First-principles data

KNa2SbCl6 (R3), Cd substituting for Na (site 1 of 2), 1 in 8 by DFT-HSE06 → substitution energy 3.60 eV
TiSi2 (P3212), Ca substituting for Ti, 1 in 9 by DFT (LDA) (remark: doubtful: it includes the strain energy of another functional's geometry) → substitution energy 3.37 eV